Simulation summary

## InGaZnO4 in the amorphous state, O atom (bonded to 3 Ga; 3.18 Å from the defect) at interstitial H (charge -1; as a hydroxyl; nearest metals Ga at 2.4 Å, Ga at 2.6 Å, Zn at 2.9 Å, In at 2.9 Å and Zn at 3.0 Å)
r²SCAN results
remark: not checked against measurements; a learned potential made the glass; it may ionize in a larger cell; metals trap two of the electrons, and in HSE06 such forms are almost never as stable as charge +1; includes a lasting rearrangement of the glass; without the cell's charged background, about 0.2 eV higher per unit of positive charge; with the core hole its sign may differ
O 1s binding energy shift without final-state effects, relative to the O average in the defect-free film: 0.23 eV
initial-state chemical shift of the O 1s XPS binding energy from the same atom's defect-free value: 0.15 eV